Simulation summary

Calculations on an O atom (bonded to 3 Ga at 1.85 to 1.91 Å) in amorphous InGaZnO4 of low density (4.75 g/cm³) (defect-free, quenched sample 5) with HSE06 on r2SCAN geometries (remark: such values missed their lab check; a learned potential made the glass) yield a quadrupole coupling C_Q of ¹⁷O of 2.65 MHz.